Computed values

RbNiSe2 (rubidium nickel selenide) in I-4m2, tetragonal / LDA / electronic density of states near the Fermi level (within about 0.2 eV): 0.700 states/eV per atom / Fermi-surface average of vF: 3.974 10⁵ m/s
Al3Ga2PAs4 in Imm2 / PET-OMat-S (machine-learned potential) / compression modulus: 67 GPa
TaAu in Cmcm / PBEsol (remark: without LO-TO splitting) / highest optical phonon frequency at Γ: 180 cm⁻¹
SrAsH in P2_1/m, monoclinic, biaxially strained by -0.8% in the (010) plane / PBEsol / volume: 21 Å3/atom